First-principles data

Crystal	Space group	System	Functional	Remark	Result
Mo2CuNiAl8	P4/mmm	-	AM05	-	DOS near EF (about ±0.4 eV) 0.196 states/eV per atom
NbWS4	P-6m2	neutral point defect Va_W, periodic cell with 24 atoms	r2SCAN+D3(BJ)	-	DOS near EF (about ±0.4 eV) 0.632 states/eV per atom
Hf2NbN3	Immm	-	LDA	-	DOS near EF (about ±0.4 eV) 0.316 states/eV per atom
TaNbS4	-	2D sheet	PBEsol	-	DOS near EF (about ±0.4 eV) 0.635 states/eV per atom; highest zone-center phonon frequency of the computed cell 386.7 cm⁻¹
Ga3AlN2P2	P3m1	-	PBE+D3(BJ)	-	DOS near EF (about ±0.4 eV) 0.074 states/eV per atom
TiC	R-3m	under +3% of biaxial strain in the (111) plane	vdW-DF	-	DOS near EF (about ±0.4 eV) 0.155 states/eV per atom
CuGaS2	R-3m	Ge substituting for Ga, 1 in 7	vdW-DF	-	DOS near EF (about ±0.4 eV) 0.359 states/eV per atom
W4Mo3	I4/mmm	neutral W vacancy (next to 8 Mo), 35-atom cell	PBEsol	-	DOS near EF (about ±0.4 eV) 0.554 states/eV per atom
MnPtNi6	P4/mmm	-	PBEsol	-	DOS near EF (about ±0.4 eV) 1.372 states/eV per atom; spin polarization near EF -22.77 %; max. atomic spin moment ms 2.990 μ_B
V2CoNiSi2	R3m	neutral vanadium-on-Si antisite (next to 1 Co and 3 Ni), periodic cell with 24 atoms	PBEsol	-	DOS near EF (about ±0.4 eV) 0.567 states/eV per atom; spin polarization near EF 0.98 %; total magnetic moment per cell 0.482 μ_B; max. atomic spin moment ms 0.133 μ_B
PtPdSi2	Pmn2_1	point defect Ga_Si (site 2 of 2), doped with 12.5% gallium	RPBE	-	DOS near EF (about ±0.4 eV) 0.232 states/eV per atom
ZrTa4C5	C2/m	neutral point defect Va_Ta (site 1 of 2), periodic cell with 30 atoms	r2SCAN	-	DOS near EF (about ±0.4 eV) 0.238 states/eV per atom
TaNbS8	P422	point defect Se_S, doped with 6.25% selenium	PBEsol	-	DOS near EF (about ±0.4 eV) 0.234 states/eV per atom
NiIn2	Fm-3m	neutral point defect H_i, periodic cell with 24 atoms	PBEsol	-	DOS near EF (about ±0.4 eV) 0.431 states/eV per atom
CoPtNiAl3	C2/m	point defect Pd_Pt, 1 in every 4 substituted	r2SCAN	-	DOS near EF (about ±0.4 eV) 0.302 states/eV per atom; spin polarization near EF -16.77 %; max. atomic spin moment ms 1.338 μ_B
YTiGe	P4/nmm	neutral point defect Y_Ti, periodic cell with 24 atoms	optB88-vdW	-	DOS near EF (about ±0.4 eV) 1.061 states/eV per atom
Mg2Pb	P-3m1	-	LAK	-	DOS near EF (about ±0.4 eV) 0.357 states/eV per atom
Hf3ZrN4	Pm-3m	point defect Sn_Zr, 1 in every 4 substituted	r2SCAN+rVV10	-	DOS near EF (about ±0.4 eV) 0.306 states/eV per atom
Sn2GeSi	P3m1	point defect Sb_Sn (site 3 of 4), 1 in every 16 substituted	PBE	-	DOS near EF (about ±0.4 eV) 0.158 states/eV per atom
Ti3Mo5N8	Pmm2	-	PBE	-	DOS near EF (about ±0.4 eV) 0.329 states/eV per atom
ScTi3N4	Pm-3m	neutral point defect Va_N (next to 2 Sc and 4 Ti), periodic cell with 32 atoms	PBE	-	DOS near EF (about ±0.4 eV) 0.401 states/eV per atom
Hf4N3	R3m	-	rev-vdW-DF2	doubtful	DOS near EF (about ±0.4 eV) 0.421 states/eV per atom
HfNbCN	R3m	O substituting for N, 1 in 7	r2SCAN	-	DOS near EF (about ±0.4 eV) 0.315 states/eV per atom
WVSe2Te2	P-6m2	neutral Se interstitial, 24-atom cell	r2SCAN	-	DOS near EF (about ±0.4 eV) 0.311 states/eV per atom; spin polarization near EF -2.74 %; total magnetic moment per cell 1.995 μ_B; max. atomic spin moment ms 1.227 μ_B
TiSi	Cmmm	Nb substituting for Ti, 25% Nb	PBEsol	-	DOS near EF (about ±0.4 eV) 0.587 states/eV per atom
Fe3Al	Fm-3m	point defect Sn_Al, doped with 25% tin	r2SCAN	-	DOS near EF (about ±0.4 eV) 0.739 states/eV per atom; spin polarization near EF -54.24 %; total magnetic moment per cell 28.82 μ_B; max. atomic spin moment ms 2.630 μ_B
Sr2NbTiO6	P4/mmm	neutral point defect Va_O (next to 2 Nb), periodic cell with 30 atoms	LDA	-	DOS near EF (about ±0.4 eV) 0.280 states/eV per atom
rock-salt AlAs	Fm-3m	point defect Si_Al, 1 in every 16 substituted	r2SCAN	-	DOS near EF (about ±0.4 eV) 0.323 states/eV per atom
bcc In	-	-	PW91	-	DOS near EF (about ±0.4 eV) 0.473 states/eV per atom
GeSiCSn	R3m	point defect Sb_Ge (3-fold site), 1 in every 8 substituted	LDA	-	DOS near EF (about ±0.4 eV) 0.174 states/eV per atom
Ni3CuAl4	R-3m	point defect Ga_Al (14-fold site), doped with 25% gallium	PBE	-	DOS near EF (about ±0.4 eV) 0.335 states/eV per atom
NiAs-type SnCu	-	-	LDA	-	DOS near EF (about ±0.4 eV) 0.299 states/eV per atom